Calculated properties

Within r²SCAN shifted to the HSE06 gap, AgPO₂F₂ [C2/c] is found to have a zero-frequency electronic refractive index of 1.54, an ε∞ of 2.37, a n(589 nm) of 1.55, a Δn (long-wavelength limit) of 0.023, a 589 nm birefringence of 0.026 and an Abbe number of 55. Cd₂GaSbO₆ [R3] was studied in r²SCAN shifted to the HSE06 gap, where its zero-frequency electronic refractive index equals 2.03, its ε∞ equals 4.12, its n(589 nm) equals 2.08, its Δn (long-wavelength limit) equals 0.035, its 589 nm birefringence equals 0.034 and its threshold energy for direct absorption of 1 per micrometer equals 3.51 eV. Within r²SCAN+rVV10 shifted to the HSE06 gap, KSmGeSe₄ [P2₁] is found to have a zero-frequency electronic refractive index of 2.40, an ε∞ of 5.77, a n(589 nm) of 2.58, a Δn (long-wavelength limit) of 0.132, a 589 nm birefringence of 0.186 and a threshold energy for direct absorption of 1 per micrometer of 2.74 eV. Within r²SCAN+U shifted to the HSE06 gap, Bi₂CdCoO₆ [P1] is found to have a zero-frequency electronic refractive index of 2.49, an ε∞ of 6.22, a n(589 nm) of 3.51, a Δn (long-wavelength limit) of 0.092, a 589 nm birefringence of 0.539 and a threshold energy for direct absorption of 1 per micrometer of 2.02 eV. Within r²SCAN+rVV10 shifted to the HSE06 gap, C₇H₆BFO₂ [P1̄] is found to have a zero-frequency electronic refractive index of 1.73, an ε∞ of 3.00, a n(589 nm) of 1.77, a Δn (long-wavelength limit) of 0.381, a 589 nm birefringence of 0.424 and an Abbe number of 26. Within r²SCAN+rVV10 shifted to the HSE06 gap, K₂NaAlSb₂ [Ibam] is found to have a zero-frequency electronic refractive index of 2.68, an ε∞ of 7.19, a n(589 nm) of 3.31, a Δn (long-wavelength limit) of 0.164, a 589 nm birefringence of 0.287 and a threshold energy for direct absorption of 1 per micrometer of 2.10 eV. Ag₂CdGeTe₂Se₂ [C2] was studied in r²SCAN+rVV10 shifted to the HSE06 gap, where its zero-frequency electronic refractive index equals 3.06, its ε∞ equals 9.38, its n(589 nm) equals 3.21, its Δn (long-wavelength limit) equals 0.178, its 589 nm birefringence equals 0.825 and its threshold energy for direct absorption of 1 per micrometer equals 0.85 eV. NaLuPdO3 [C2/m] was studied in r²SCAN shifted to the HSE06 gap, where its zero-frequency electronic refractive index equals 2.26, its ε∞ equals 5.10, its n(589 nm) equals 2.40, its Δn (long-wavelength limit) equals 0.405, its 589 nm birefringence equals 0.570 and its threshold energy for direct absorption of 1 per micrometer equals 2.83 eV.